Calculations on an antipolar o-HfO2 (201) film (Pbca, freestanding, 8 cation layers thick) (Miller indices referred to a 10.0 × 5.2 × 5.0 Å cell, 6 H2O adsorbed per 74 Å² surface cell on each side) with r²SCAN+rVV10 (remark: not checked against measurements; some molecules are loosely bound and turn easily; sensitive to the arrangement of H) yield a magnitude of the difference between its faces' vacuum levels of 0.00 eV and a change in ionisation energy from the bare film (from the bulk band edge, mean of both faces) of 0.26 eV.